Computed values

When the reaction Co(acac)* + H* → Co* + Hacac* on Si-terminated CoSi2(111) (Hacac: acetylacetone (enol), acac: acetylacetonate) is calculated with harmonic transition-state theory on RPBE//rev-vdW-DF2, the log₁₀(k$_{1}$/s⁻¹), forward step, per site with θ = 1 for each adsorbed reactant, T = 200 °C is 6.0, the log₁₀(k$_{1}$/s⁻¹), forward step, per site with θ = 1 for each adsorbed reactant, T = 300 °C is 7.5, the log₁₀(k$_{1}$/s⁻¹), forward step, per site with θ = 1 for each adsorbed reactant, T = 400 °C is 8.5 and the log10 of the reverse rate coefficient in s⁻¹ per surface site at 300 °C, for unit coverages of the reacting species is 12.9.
When Al(CH$_{3}$)$_{2}$F(a) → Al(CH$_{3}$)$_{2}$(a) + F(a) on RhAl(110)-Al/Rh is calculated with harmonic transition-state theory on r2SCAN+rVV10//rev-vdW-DF2 (remark: the same calculation in rev-vdW-DF2 missed its lab check on barriers), the lg(k$_{fwd}$/s⁻¹) at 200 °C is 3.5, the lg(k$_{fwd}$/s⁻¹) at 300 °C is 5.4, the lg(k$_{fwd}$/s⁻¹) at 400 °C is 6.8, the log10 of the reverse rate coefficient in s⁻¹ per surface site at 300 °C, for unit coverages of the reacting species is 11.5 and the log10 of the reactive sticking coefficient at 300 °C is 0.0.